Calculations on Pt substituting for Ni in ZrNiB4 (space group Cmmm) (1 in 4) with SevenNet-0 (machine-learned potential) yield an energy of substitution of 1.16 eV.

Calculations on a Cr substitutional on Ge in PdNiGe (space group P4/nmm, no. 129) (1 in 8) with r2SCAN meta-GGA yield an energy of substitution of 2.19 eV.